* gallium(III) phosphide (GaP), substitutional copper on the gallium site ($\mathrm{Cu_{Ga}}$), charge 0, spin 1, about C3v symmetry, nucleus: Cu with 4 P at 2.27 to 2.32 Å, part of the defect and with the most spin: DFT-HSE06 (remark: transition-metal guests' couplings missed their lab check; sensitive to the k-mesh; much of the isotropic part may be the PAW potential's error; rough, as it's sensitive to the k-mesh; the orbital term is left out, and may be large) ⁶³Cu principal hyperfine coupling constant (smallest in magnitude) -72.1 MHz, intermediate-magnitude principal value of the ⁶³Cu hyperfine tensor -72.1 MHz, principal value of A(⁶³Cu) with the largest magnitude -167 MHz, core-polarization contribution to the isotropic hyperfine coupling constant of ⁶³Cu -38.4 MHz